With HSE, we obtain for I5In4Rb (I4/m) a calculated Eg^dir of 2.16 eV, a calculated SOC-corrected band gap of 2.09 eV and a calculated minimum direct band gap with spin-orbit coupling of 2.09 eV. With HSE, we obtain for Mg5O(OH)8 (P-3m1) a calculated Eg^dir of 5.83 eV and a calculated SOC-corrected band gap of 5.82 eV. Calculations on FeK4O4 (P-1) with r2SCAN+U yield a calculated Eg^dir of 1.35 eV. Calculations on Cl2La2Si (P-3m1) with HSE yield a calculated Eg^dir of 0.90 eV and a calculated SOC-corrected band gap of 0.68 eV. With HSE, we obtain for Fe2SnI8 (C2/m) a calculated Eg^dir of 1.63 eV and a calculated SOC-corrected band gap of 1.57 eV. With HSE, we obtain for C16H11F3N2O3 (P-1) a calculated Eg^dir of 3.35 eV and a calculated SOC-corrected band gap of 3.35 eV. Calculations on Br2Eu2Se (P-3m1) with HSE yield a calculated Eg^dir of 2.07 eV. Calculations on C8H16N4S2 (P-1) with HSE yield a calculated Eg^dir of 2.57 eV and a calculated SOC-corrected band gap of 2.57 eV. With HSE, we obtain for C14H18Br2HgN2 (P-1) a calculated Eg^dir of 4.61 eV, a calculated SOC-corrected band gap of 4.56 eV and a calculated minimum direct band gap with spin-orbit coupling of 4.56 eV. Calculations on Cs3Cd2Br3Cl4 (Immm) with HSE yield a calculated Eg^dir of 3.47 eV and a calculated SOC-corrected band gap of 3.03 eV. Calculations on CrFeMgO4 (P4122) with HSE yield a calculated Eg^dir of 3.25 eV. With r²SCAN, we obtain for Mg2O6SbV (R3) a calculated Eg^dir of 0.97 eV and a calculated SOC-corrected band gap of 0.94 eV. With HSE, we obtain for F6NaTlW (P-31c) a calculated Eg^dir of 1.99 eV. Calculations on ILiO6Pt (P-31c) with HSE yield a calculated Eg^dir of 3.83 eV, a calculated SOC-corrected band gap of 3.75 eV and a calculated minimum direct band gap with spin-orbit coupling of 3.79 eV. Calculations on C12H12Cl2N2Pt (C2/c) with HSE yield a calculated Eg^dir of 3.28 eV, a calculated SOC-corrected band gap of 3.10 eV and a calculated minimum direct band gap with spin-orbit coupling of 3.10 eV. With HSE, we obtain for Br6PbPt (C2/c) a calculated Eg^dir of 2.53 eV, a calculated SOC-corrected band gap of 2.41 eV and a calculated minimum direct band gap with spin-orbit coupling of 2.43 eV. With HSE, we obtain for BaGeS3 (P21/c) a calculated Eg^dir of 2.62 eV and a calculated SOC-corrected band gap of 2.61 eV. Calculations on F2H4NO2P (Pnma) with r2SCAN+rVV10 yield a calculated Eg^dir of 6.16 eV. Calculations on K2BaCdBr6 (R3) with HSE yield a calculated Eg^dir of 4.86 eV, a calculated SOC-corrected band gap of 4.67 eV and a calculated minimum direct band gap with spin-orbit coupling of 4.72 eV. With HSE, we obtain for C15H8O4 (P-1) a calculated Eg^dir of 2.44 eV and a calculated SOC-corrected band gap of 2.34 eV. With HSE, we obtain for NaS7SiY3 (P63) a calculated Eg^dir of 3.34 eV and a calculated SOC-corrected band gap of 3.13 eV. Calculations on CrNdS3 (Pnma) with HSE (remark: 4f levels left out) yield a calculated Eg^dir of 1.01 eV. With HSE, we obtain for Cl8KNaY2 (P2/m) a calculated Eg^dir of 5.59 eV and a calculated SOC-corrected band gap of 5.56 eV. Calculations on HfTi3O8 (P-1) with GW (G0W0@r2SCAN) yield a calculated Eg^dir of 4.23 eV, a QP weight at the VBM of 0.75, a Z factor at the conduction band edge of 0.73, a calculated SOC-corrected band gap of 4.15 eV and a calculated minimum direct band gap with spin-orbit coupling of 4.23 eV. With r²SCAN, we obtain for GeO4PbSr (P212121) a calculated Eg^dir of 4.10 eV and a calculated SOC-corrected band gap of 3.73 eV. Calculations on AsCd2Cl2 (P21/c) with HSE yield a calculated Eg^dir of 2.09 eV and a calculated SOC-corrected band gap of 1.91 eV. Calculations on HfS4U (Imma) with HSE yield a calculated Eg^dir of 1.59 eV. Calculations on CaClFeO2 (C2/m) with HSE yield a calculated Eg^dir of 3.76 eV. Calculations on Sr6Si2NF (Fm-3m) with HSE yield a calculated Eg^dir of 0.38 eV, a calculated SOC-corrected band gap of 0.37 eV and a calculated minimum direct band gap with spin-orbit coupling of 0.37 eV. Calculations on Ag3O8P2Sc (C2/m) with HSE yield a calculated Eg^dir of 3.43 eV and a calculated SOC-corrected band gap of 3.29 eV. With HSE, we obtain for CsTl3Se2 (C2/m) a calculated Eg^dir of 1.61 eV, a calculated SOC-corrected band gap of 0.97 eV and a calculated minimum direct band gap with spin-orbit coupling of 1.47 eV. With HSE, we obtain for C27H18Br2 (C2) a calculated Eg^dir of 4.05 eV and a calculated SOC-corrected band gap of 4.05 eV.